DFT results

Q: What does r²SCAN give for a neutral S vacancy (site 3 of 5) in Pb7S5SeTe (Imm2) (28-atom cell)?
A: The average displacement of first-nearest-neighbor atoms away from the defect site is -0.114 Å and the max. displacement of host atoms is 0.741 Å.

Task: estimate the GGA-PBEsol result for Pd7In (Fm-3m, No. 225).
Answer: N(E) within ~0.4 eV of EF 1.182 states/eV per atom

Q: What does GGA-PBEsol give for a Ga_Al center (site 1 of 2) in Nb12MoAl3 (Pmmm, No. 47) (on 1 of 6 sublattice sites)?
A: The N(E) within ~0.4 eV of EF is 0.993 states/eV per atom.

Task: estimate the MACE-MPA-0+D3(BJ) (machine-learned potential) result for a Si_As center (site 1 of 2) in Ga2Al2PAs3 (Fmm2, No. 42) (on 1 of 12 sublattice sites).
Answer: energy of substitution 1.46 eV

Q: What does MACE-MPA-0 (machine-learned potential) give for Ag4Co3IrTe8 (R-3m, No. 166)?
A: The isotropic shear modulus μ (Hill approximation) is 18.63 GPa, the Hill-averaged Young's modulus is 50.53 GPa, the C11 is 82.98 GPa, the C12 is 36.91 GPa, the C13 is 37.03 GPa and the C33 is 159.2 GPa.

Q: What does HSE give for a neutral V_Sn center in La3RhIn3Sn2 (P31m, No. 157) (27-atom cell, chemical potentials of the pure elements) (remark: doubtful: it includes the strain energy of another functional's geometry)?
A: The defect formation enthalpy ΔHf is 1.97 eV.

Q: What does GGA-PBEsol give for Sr2MnCu3As4 (P-4m2, No. 115) (remark: not the ground state)?
A: The cell parameter a is 4.281 Å and the lattice parameter c is 10.07 Å.

Task: estimate the PBEsol+SOC result for L12 MnPd3.
Answer: N(E) within ~0.2 eV of EF 1.050 states/eV per atom, largest atomic spin magnetic moment 3.799 Bohr magnetons and maximum on-site orbital magnetic moment (absolute value) 0.006 Bohr magnetons
Experiment gives MnPd3 (long-period Cu3Au-type superlattice, I4/mmm) an ordered moment of 4.1 μB (powder, for Mn, neutron diffraction).

Task: estimate the HSE result for Sc substituting for La in LaSb5O12 (R-3m) (1 in 4).
Answer: theoretical width of the largest electronic gap close to EF 4.388 eV and theoretical energy gap between occupied and unoccupied states 4.388 eV

Task: estimate the r²SCAN+SOC result for La4Au3Ag (Pm).
Answer: N(E) within ~0.4 eV of EF 0.822 states/eV per atom

Task: estimate the r²SCAN+SOC result for Ag5Cu (P4/mmm, No. 123).
Answer: N(E) within ~0.4 eV of EF 0.263 states/eV per atom

Task: estimate the HSE12+SOC result for a film with its surfaces parallel to the (110) planes of ZrAuGa (approximately 13 Å thick).
Answer: VBM depth below vacuum 4.10 eV

Task: estimate the PET-OMat-S (machine-learned potential) result for Ni5Cu2 (C2/m, No. 12).
Answer: K0 189 GPa

Q: What does HSE give for the (11-20) facet of Ba2NiP (R3m, No. 160) (slab thickness = 6.1 Å)?
A: The work function φ is 2.05 eV.

Q: What does r²SCAN+SOC give for the (11-20) facet of Pt2CuZn (R-3m, No. 166) (slab thickness = 6.9 Å)?
A: The N(E) within ~0.2 eV of EF is 0.621 states/eV per atom.

Q: What does PET-MAD-S 1.6 (machine-learned potential) give for ZnNbF6 (R-3, No. 148)?
A: The lowest Γ-point phonon frequency excluding acoustic modes (imaginary reported as negative) is 118.7 cm⁻¹.

Q: What does PET-OMat-S (machine-learned potential) give for Fe5CoPd2Pt2 (Pmm2)?
A: The formation enthalpy is -0.10 eV/atom.

Task: estimate the GGA-PBEsol result for the (100) facet of Sr2ScO3Cl (P4/nmm, No. 129) (slab thickness = 8.1 Å).
Answer: theoretical Eg 3.40 eV

Q: What does r²SCAN+rVV10 give for a Cd_Tl center in Li5Tl2 (R-3m, No. 166) (on 1 of 8 sublattice sites)?
A: The N(E) within ~0.4 eV of EF is 0.334 states/eV per atom.

Task: estimate the r²SCAN+rVV10 result for a neutral Cu_Fe center in FeCuO3 (R-3, No. 148) (40-atom host supercell) (remark: not the ground state).
Answer: total spin moment per cell 19 Bohr magnetons and largest atomic spin magnetic moment 1.935 Bohr magnetons

Q: What does PBEsol+DMFT give for the (110) facet of YPdNiIn (F-43m, No. 216) (slab thickness = 9.3 Å)?
A: The largest long-lived d-shell local moment in the paramagnetic state is 0.091 Bohr magnetons, the max. d-shell μ_inst is 0.982 Bohr magnetons and the quasiparticle mass enhancement is 1.165.

Task: estimate the GGA-PBEsol result for a neutral Ge_Si center in Ta4C2SiGe (P-6m2, No. 187) (32-atom cell, chemical potentials of the pure elements).
Answer: defect formation enthalpy ΔHf 0.17 eV

Task: estimate the r²SCAN result for MgZnO2 (Pmc21).
Answer: cell parameter a 3.260 Å, lattice parameter b 11.25 Å and lattice parameter c 5.152 Å

Q: What does PET-OMat-S (machine-learned potential) give for a neutral In interstitial in In3Al2NP4 (Cm) (30-atom cell, from the pure elements)?
A: The defect formation enthalpy ΔHf is 3.21 eV.